DFT results

Compound, Space group, Theory, Bulk modulus [GPa]
MoC (molybdenum monocarbide), #109, LDA, 391
LiBa7Ir8F48 (lithium barium iridium fluoride), #1, r²SCAN, 38
MgTi3O6, R3, r²SCAN, 206
Al2VO4 (aluminum vanadium oxide), #51, r2SCAN+U, 203
beta′-TaRu, -, r²SCAN, 270
Ti3NbGaGe7 (titanium niobium gallium germanide), #44, r²SCAN, 123
AgNbMoS4 (silver niobium molybdenum sulfide), #63, r2SCAN+rVV10, 78
BaSnF6 (barium hexafluorostannate), #148, r²SCAN, 43
Ti8Pt8InSi7 (titanium platinum indium silicide), #216, PBEsol, 174
Mg3Si2 (magnesium silicide), #127, r²SCAN, 64
Nb3MoTe6OF23, #1, r2SCAN+rVV10, 18
C14 MoBe2, -, r²SCAN, 205
Nd23Al6Zr5N24 (neodymium aluminum zirconium nitride), #164, r²SCAN, 134
Zr2O3I2, #12, r²SCAN, 27
intermetallic Ni3PtGa3Al, #146, r²SCAN, 172
intermetallic LiScNbAl, #216, r²SCAN, 88